rev-vdW-DF2 + harmonic transition-state theory run on C outdiffusion at Ir(211) (stepped surface), 1.4 C atoms/nm², from the lowest-energy site at a depth of 2.15–4.3 Å to the lowest-energy site within 2.15 Å below the surface finished: log₁₀ rate constant (s⁻¹) at 200 °C = -3.1, log₁₀ rate constant (s⁻¹) at 300 °C = -0.3, log₁₀ rate constant (s⁻¹) at 400 °C = 1.7